Calculated properties

When NbSi3C4 in P3m1 is calculated with PBEsol, the mean density of states in a window of roughly ±0.2 eV centred on EF is 0.422 states/eV per atom.
We ran PBE on In4GaPAs4 in I4mm (-4.5% [100] uniaxial strain, lateral dimensions fixed) and found that its mean density of states in a window of roughly ±0.2 eV centred on EF is 0.511 states/eV per atom, its strain energy per atom is 17.00 meV/atom and its longitudinal stress in uniaxial tension (+) or compression (−) is -5.416 GPa.
We ran PBE on L12 Pt3Ga in Pm-3m ([001] axis strained uniaxially by +4.5%) and found that its mean density of states in a window of roughly ±0.2 eV centred on EF is 0.727 states/eV per atom, its average vF is 3.305 10⁵ m/s and its longitudinal stress in uniaxial tension (+) or compression (−) is 8.155 GPa.
When Fe2CoPd in Cmmm (+2% isotropic strain within the (010) plane) is calculated with PBEsol, the mean density of states in a window of roughly ±0.2 eV centred on EF is 0.753 states/eV per atom, the spin polarization near the Fermi level is -55.73 %, the largest local magnetic moment (spin contribution) is 2.816 μB and the direction-averaged in-plane stress σip (positive for tension) is 1.082 GPa.